DFT results

We ran Boltzmann equation in the hybrid HSE06, with Li's mass set to 1 on LiAlSn₃O₈ (space group P6₃mc, hexagonal) (temperature: 300, mass of: Li, mass: 1.0) and found that its mean lattice thermal conductivity at 300 K by the Boltzmann equation in HSE06, with one element's mass changed is 15.24 W/(m K), its lattice thermal conductivity in its best direction at 300 K by the Boltzmann equation in HSE06, with one element's mass changed is 16.26 W/(m K), its lattice thermal conductivity in its worst direction at 300 K by the Boltzmann equation in HSE06, with one element's mass changed is 13.18 W/(m K), its ratio of the best direction's lattice thermal conductivity to the worst's at 300 K by the Boltzmann equation in HSE06, with one element's mass changed is 1.23, its mean lattice thermal conductivity with one isotope of each element at 300 K by the Boltzmann equation in HSE06, with one element's mass changed is 15.66 W/(m K) and its mean width of the phonons, as a share of their frequency, at 300 K by the Boltzmann equation in HSE06, with one element's mass changed is 1.20 %.